Computed values

monoclinic RuO$_{4}$ (ruthenium tetroxide) (#15), at 2 GPa by DSH -> calculated band gap 5.12 eV
monoclinic Ga$_{8}$Te$_{5}$Se$_{3}$ (#6), Pm configuration, 47% heteroatomic pairs by B3PW91 (remark: doubtful: the result may owe much to the strain of another method's geometry) -> calculated band gap 1.51 eV